Simulation summary

formula & space group & case & functional & remark & surface energy [J/m²] \\
\hline
(118)-oriented ordered Mg$_{0.4}$Cd$_{0.2}$Zn$_{0.4}$Se surface & I$\bar{4}$m2 & - & r2SCAN+rVV10 & - & 0.63 \\
(401)-oriented As$_{2}$TeSe$_{2}$ surface & C2/m & - & r2SCAN+rVV10 & - & 0.22 \\
(10$\bar{1}$2)-oriented KGeSb surface & P6$_{3}$mc & - & r2SCAN & may be polar & 0.52 \\
ZrTaSi & Pnma & (103) surface & r2SCAN & - & 2.49 \\
(211)-oriented Pb$_{3}$La$_{4}$ surface & I$\bar{4}$3d & - & r2SCAN+rVV10 & - & 1.06 \\
(010)-oriented MoNdBO$_{6}$ surface & P2$_{1}$/c & - & r2SCAN & perhaps lowered by a distortion & 0.73 \\
(310)-oriented GaSc$_{3}$N surface & Pm$\bar{3}$m & - & r2SCAN & - & 1.80 \\
(321)-oriented La$_{4}$Sb$_{3}$ surface & I$\bar{4}$3d & - & PBEsol & - & 0.95 \\
(112)-oriented InCu$_{2}$Zr$_{2}$ surface & P4$_{2}$/mnm & - & r2SCAN & - & 1.83 \\
(0001)-oriented GaZnGd surface & P6$_{3}$/mmc & - & r2SCAN & - & 1.20 \\
ErAlO3 & Pnma & (001) surface & r2SCAN & - & 1.91 \\
(100)-oriented ordered BeSnAs$_{0.5}$P$_{1.5}$ surface & C2 & - & r2SCAN & - & 0.99 \\
(110)-oriented AlCd$_{2}$AgTe$_{4}$ surface & I$\bar{4}$ & - & r2SCAN+rVV10 & may be polar & 0.46 \\
(1$\bar{1}$0)-oriented VTa$_{8}$La$_{7}$O$_{8}$N$_{16}$ surface & P1 & - & r2SCAN & may be polar & 1.45 \\
(10$\bar{1}$)-oriented YLiI$_{4}$ surface & P2/m & - & r2SCAN+D4 & - & 0.18 \\
(30$\bar{3}$1)-oriented HgMgNd surface & P$\bar{6}$2m & - & r2SCAN & - & 1.06 \\